When YMnFe (space group Imma) is calculated with r²SCAN, the dNN(Fe–Fe) is 2.64 angstrom, the dNN(Mn–Mn) is 2.69 angstrom and the shortest Y–Mn bond length is 3.11 angstrom.
When InMnSc₂ (space group P4/mmm) is calculated with r²SCAN, the shortest Sc–Mn bond length is 2.93 angstrom and the shortest Sc–In bond length is 3.09 angstrom.
When Ba₂CaPd (space group Pnna) is calculated with r²SCAN, the shortest Ca–Pd bond length is 2.89 angstrom and the shortest Ba–Pd bond length is 3.11 angstrom.
When La3Ir2Cu2Ge4 (space group Immm) is calculated with r²SCAN, the shortest Cu–Ge bond length is 2.39 angstrom, the shortest Ir–Ge bond length is 2.51 angstrom, the shortest La–Cu bond length is 3.21 angstrom and the shortest La–Ge bond length is 3.22 angstrom.